First-principles data

r2SCAN with half a core hole gives an O atom (neighbours Ga at 1.90 Å (which has 5 O), In at 2.09 Å (6 O), In at 2.14 Å (6 O)) in amorphous In-Ga-Zn oxide (In:Ga:Zn = 5:1:3) (defect-free, quenched sample 3, 1 eV broadening, energy scale calibrated to ZnO's measured peak) (remark: not checked against measurements; a learned potential made the glass) an O K-edge absorption cross section at the 1st of 2 peaks of 1.23 Mb and an O K-edge absorption cross section at the 2nd of 2 peaks of 0.68 Mb.
ωB97M-V//r2SCAN+rVV10 predicts that HfCl4/fluorinated β-Ga2O3(010) (F_t 2.9 nm⁻², F_br 8.7 nm⁻²) (molecular adsorbate, areal density 0.73 nm⁻²) (remark: not checked against measurements; the surface is metastable, as it has a lower form; at best metastable, as a reacted form is lower in r2SCAN+rVV10; a bond of the surface opens) has an adsorption energy E_ads (negative = exothermic) of -2.26 eV.
DFT (r2SCAN) predicts that O_i in a supercell of amorphous HfO2 between TiN(001) electrode slabs (6.3 Å from the electrode's outermost atomic layer at interface 1, in the amorphous HfO2, 8.6×10¹³ cm⁻²) (remark: one site in one model) has a q at E_F of the electrode of -2 e, an electron transfer to the electrode from the defect (QTAIM/Bader), number of electrons of -0.86, a Q_Bader(O) of -1.32 e and a length of the shortest bond formed by the O atom, with Hf of 1.99 angstrom.
hybrid DFT (HSE06) gives the Cl-for-O substitution in amorphous In-Ga oxide with 1 In to every 2 Ga (remark: a learned potential made the glass; not checked against measurements) a std. dev. of ΔE_r among sites (O vacancy filling, reactant ½Cl2, charge state 0 to +1, Fermi level at the CB minimum) of 0.91 eV and a std. dev. of ΔE_r among sites (O vacancy filling, reactant ½Cl2, charge state +2 to +1, Fermi level at the CB minimum) of 0.77 eV.
DFT (PBEsol) gives wurtzite GaN with 8.33% Ca and 8.33% Hf on the cation sublattice (no applied stress, one quasirandom Ga40Ca4Hf4N48 supercell, single-domain homogeneous reversal by way of the h-BN-type structure) (remark: the same calculation in r2SCAN+rVV10 missed its lab check; real films switch at far lower fields) an ideal coercive field from the steepest point of the switching energy profile, forward of 29.8 MV/cm and a backward intrinsic coercive field (maximum-slope estimate from the switching path) of 27.0 MV/cm.
r2SCAN-D4/SMD//B3LYP-D4 with no outer waters gives the ligand exchange [Cu(H2O)6]²⁺ + C3H6NO2⁻ ⇄ [Cu(C3H6NO2)(H2O)4]⁺ + 2 H2O in aqueous medium (ligand, in any protonation state: L-alaninate) (remark: the same calculation in ωB97M-V/SMD missed its lab check; the method's mean absolute error on like measurements is 8.8 log units) a log stability constant (log₁₀ K) at 25 °C of 20.8.
RPBE//rev-vdW-DF2 predicts that the reaction TiI4(g) + 3/2 [AlI3]2(g) + 13/2 H2(g) → Al3Ti(s) + 13 HI(g) (remark: this method missed its lab check, putting depositions too far uphill) has a ΔE_elec of reaction of 11.79 eV, a Gibbs free energy of reaction at 200 °C and 1 bar partial pressure of each gas of 8.56 eV, a Gibbs free energy of reaction at 300 °C and 1 bar partial pressure of each gas of 7.97 eV and a Gibbs free energy of reaction at 400 °C and 1 bar partial pressure of each gas of 7.40 eV.
r2SCAN+rVV10 predicts that the band of the rock of CH3 bonded to C (the 2nd highest in wavenumber of 4 such; 4 modes per cell) at the reacting site after the step O-H* + Mo(NtBu)2(NMe2)2 → O-Mo(NtBu)2(NMe2)* + HNMe2 on alpha-cristobalite SiO2 (101) surface carrying 4.9 × 10¹⁴ single silanols/cm² (1.6 nm² per periodic cell) (remark: such values missed their lab check in r2SCAN+rVV10; the product may have lower forms) has a lowest harmonic normal-mode frequency within the band of 1037 1/cm and a harmonic wave number of the uppermost mode in the band of 1042 1/cm.
DFT (LDA) gives Al-doped rutile TiO2 with 2 Al replacing Ti and 1 O vacancy per 8 formula units (most stable configuration found, (110)-oriented film at 50% of the strain needed to lattice-match SnO2, Cm symmetry, axes of the ideal rutile cell (a ≤ b)) (remark: the same calculation in PBEsol on the r2SCAN+rVV10 structure missed its lab check) an aa component of the electronic dielectric tensor of 5.78, a high-frequency relative permittivity ε_∞ in the b direction of 5.78 and an ε_∞ along c of 6.14.
HSE06 on r2SCAN+rVV10 geometries gives strontium-doped ZrO2 in the polar Pca2_1 phase, Sr on 3.12% of cation sites with compensating V_O on 1.56% of O sites (ε = +2% (biaxial), (111) film, Zr31SrO63 SQS supercell, uniform P reversal, spacer and polar layers trading places) (remark: not checked against measurements) a ferroelectric switching barrier of 28.3 meV per formula unit.
DFT (r2SCAN) gives a cobalt dopant on an aluminum site in gallium aluminum nitride GaAl7N8 in Cm (ordered compound, not a random alloy, Wyckoff site 2a, 4 × N at d_avg = 1.90 Å) (remark: this charge state isn't settled) a QTAIM charge of the Co atom with the defect in the +1 charge state of 1.47 e.
r2SCAN+rVV10 gives wurtzite AlN with 16.7% Ca and 16.7% Ti on the cation sublattice ((0001) film, ε_xx = ε_yy = -3%, single SQS cell (Al32Ca8Ti8N48)) (remark: this method missed its lab check) a square of the thickness-mode electromechanical coupling factor k_t of 2.7 %.
r2SCAN+rVV10 predicts that a free-standing (100) slab of monoclinic (P21/c) Hf0.5Zr0.5O2 with 4 cation layers (plane-by-plane Hf/Zr ordering, uncovered surfaces) (remark: not checked against measurements; the k-mesh can miss a band edge) has a mean ionization potential (IP) of the top and bottom surfaces of 7.54 eV, an electron affinity χ (two-surface average) of 3.52 eV and a theoretical E_g (counting any surface states) of 4.02 eV.
DFT (r2SCAN) gives Pd2Zn intermetallic in Pnma (r2SCAN-relaxed structure, b < a < c) a ρλ along the a axis at constant λ of 14.1 ×10⁻¹⁶ Ω m², a (ρ₀λ)_b, constant mean free path of 26.3 ×10⁻¹⁶ Ω m², a product of bulk resistivity and electron mean free path for current along c, with constant mean free path of 15.0 ×10⁻¹⁶ Ω m² and a constant-mean-free-path ρλ (harmonic mean over the three principal axes) of 17.1 ×10⁻¹⁶ Ω m².
HSE06 ΔSCF on r2SCAN+rVV10 geometries predicts that a surface Al atom (bonded to 4 O, and to Cl of the adsorbate; 1.0 Å below the adsorbate-free surface's top heavy atom) beside reacted TiCl4 (split into Cl3Ti (on Al and O) and Cl (on Al)) on clean amorphous Al2O3 (surface coverage 0.90 nm⁻²) (remark: its lab check passed, but had no case like this; one small patch, and a learned potential made the glass; its calibration, in a metal, may not carry over; other products may be lower) has an Al 2p3/2 BE (vs. E_vac of the adsorbate-free surface, one-point calibration to experiment) of 80.36 eV.
DFT (r2SCAN) gives an O atom (bonded to 3 In and 1 Zn; 2.58 Å from the defect) at interstitial H (charge +1; as a hydroxyl; nearest metals Zn at 2.4 Å, In at 2.7 Å, In at 2.9 Å, Zn at 2.9 Å and In at 2.9 Å) in InGaZnO4 (amorphous) (remark: such values missed their lab check; a learned potential made the glass; includes a lasting rearrangement of the glass) an electric quadrupole coupling constant C_Q of the O-17 nucleus of 4.83 MHz and an EFG tensor asymmetry of 0.66.